Simulation summary

With OFR2, we obtain for perovskite Ti3AlC a density of states within about 0.2 eV of the Fermi level of 0.591 states/eV per atom.
With BEEF-vdW, we obtain for palladosilicide (palladium silicide) a density of states within about 0.2 eV of the Fermi level of 0.222 states/eV per atom.
Calculations on Hf2AuC (R3m) with HSE12s yield a calculated band gap of 0.00 eV.
With DFT (PBEsol), we obtain for Pr2Co3CuB4 (No. 21) a density of states within about 0.4 eV of the Fermi level of 1.502 states/eV per atom, a spin polarisation near the Fermi level of 70.16 % and a largest spin moment on one atom of 1.853 μB.
Calculations on CaZn2GaAl (No. 44) with r2SCAN meta-GGA yield a volume of 18.8 Å³/atom.
With LDA (VWN), we obtain for ζ′-Au5Sn (at 15 GPa) a density of states within about 0.2 eV of the Fermi level of 0.256 states/eV per atom.
With DFT (PBEsol), we obtain for GaAl4N2P3 (No. 119) an elastic constant C44 of 76.34 GPa, a Poisson's ratio (Hill average) of 0.281, a Vickers hardness (empirical estimate) of 8.853 GPa, a longitudinal speed of sound in a polycrystal of 7.804 km/s, a transverse speed of sound in a polycrystal of 4.307 km/s and an elastic Debye temperature of 570.8 K.
With SCAN, we obtain for Li2CaSi (No. 216) a calculated smallest direct gap of 1.165 eV.
With DFT (PBEsol), we obtain for Mg2HgZn2Se5 (No. 160) (+3% uniaxial strain along [11-20], other dimensions held) an energy relative to the unstrained cell of 5.555 meV/atom and a uniaxial stress, positive in tension of 2.320 GPa.
Calculations on n = 3 Ruddlesden-Popper Ba4Pb3O10 with MACE-MPA-0 (machine-learned potential) yield an elastic constant C44 of 39.01 GPa, a Poisson's ratio (Hill average) of 0.274, a longitudinal speed of sound in a polycrystal of 4.443 km/s, a transverse speed of sound in a polycrystal of 2.481 km/s and an elastic Debye temperature of 317.9 K.
With DFT-LDA, we obtain for GaWCN (P3m1) (on the lattice of AlWCN) a density of states within about 0.2 eV of the Fermi level of 0.228 states/eV per atom and a mean Fermi velocity of 4.566 10⁵ m/s.
With HISS+SOC, we obtain for BaSrZnCd3Al2Si2 (No. 1) a volume of 23.0 Å³/atom.
With DFT-LDA, we obtain for GeSiC (No. 156) (-3% uniaxial strain along [0001], other dimensions held) a density of states within about 0.2 eV of the Fermi level of 0.181 states/eV per atom.
Calculations on TiHf (No. 51) with DFT (PBEsol) yield a density of 9.796 g/cm³, a mean distance to the nearest neighbour of 2.949 Å, a lattice constant a of 4.783 Å, a lattice constant b of 3.066 Å, a lattice constant c of 5.233 Å and a mean distance from the Hf site to its 14 nearest neighbours of 3.172 Å.
Calculations on MgCd3SSe3 (No. 160) (+1% biaxial strain in the (0001) plane) with rev-vdW-DF2 yield a calculated smallest direct gap of 0.774 eV.
With r2SCAN meta-GGA, we obtain for Sc2AgIn (P4/mmm) (at 1 GPa) a volume of 20.9 Å³/atom.